Calculated properties

Within DFT-PBEsol, La2CuAu (Amm2) (on the lattice of La2PtAu) is found to have an electrons' mean free path at 300 K of 3.286 nm.
Within DFT-PBEsol, ordered Ge0.5SiSn0.5C (P3m1, no. 156) ([1-100]–[11-20] shear strain: +1.8%) is found to have an electrons' mean free path at 300 K of 9.579 nm.
Li3Zn (Fm-3m) was studied in DFT-PBEsol, where its electrons' mean free path at 300 K equals 4.922 nm.
Within DFT-PBEsol, ZrNbRu2 (Fm-3m, no. 225) is found to have an electrons' mean free path at 300 K of 3.054 nm.
Within DFT-r2SCAN, Ti3NbC2N2 (P4mm, no. 99) (fixed Ti3VC2N2 cell) is found to have an electrons' mean free path at 300 K of 4.375 nm.
Zr3Ir2NiZnAl2 (Amm2, no. 38) (fixed Ti3Ir2NiZnAl2 cell) was studied in DFT-PBEsol, where its electrons' mean free path at 300 K equals 4.741 nm.
PtGaSi (F-43m, no. 216) was studied in DFT-r2SCAN, where its electrons' mean free path at 300 K equals 6.677 nm.
Within DFT-PBEsol, BaAgGe (P-6m2) is found to have an electrons' mean free path at 300 K of 2.781 nm.